Simulation summary

[HSE06 ΔSCF on r²SCAN geometries] zinc-blende ZnSe in F-43m, #216, Li_Zn–V_Se pair, charge -1, atom: Li with 3 Se at 2.47 Å, part of the defect (remark: such values missed their lab check, which had only other elements): core-level Li 1s binding-energy shift (relative to Li on Zn's site at charge -1) = 0.91 eV
[r²SCAN ΔSCF] hexagonal GaN, Li_Ga–Li_i pair, charge -1, atom: Li with 4 N at 1.85 to 2.23 Å and 1 Li at 1.92 Å, part of the defect (remark: such values missed their lab check, which had only other elements): core-level Li 1s binding-energy shift (relative to Li on Ga's site at charge -2) = 1.12 eV, initial-state part of the Li 1s shift (relative to Li on Ga's site at charge -2) = 1.27 eV, final-state (screening) part of the Li 1s shift (relative to Li on Ga's site at charge -2) = -0.15 eV